First-principles data

[r2SCAN+U] Ca2MnO6Sb (P-1): calculated E_g = 1.11 eV
[GGA-PBE] AsDy5Ge3 (P63/mcm) (remark: 4f levels left out): calculated E_g = 0.00 eV
[HSEsol] MgBe5N4 (R3m): calculated E_g = 3.54 eV
[HSE06] Cl5V (C2/m): calculated E_g = 2.02 eV
[HSE06] LaSSe (C2/m): calculated E_g = 2.24 eV
[optB86b-vdW] Er2LiNaTe4 (R-3m) (remark: 4f levels left out): calculated E_g = 1.05 eV
[an optimally tuned hybrid with spin-orbit coupling] AgTcO4 (I-42m): calculated E_g = 3.26 eV
[HSE06] Cs2HfO3 (Cmcm): calculated E_g = 5.38 eV
[HSE06] K2O3Sn2 (I213): calculated E_g = 1.91 eV
[r2SCAN+D4] LiH2PO4·H2O (P1): calculated E_g = 5.84 eV
[rev-vdW-DF2] SrMoCl4 (P4/mmm): calculated E_g = 0.90 eV
[r²SCAN] Ba4Cu3O12Re (P3m1): calculated E_g = 0.50 eV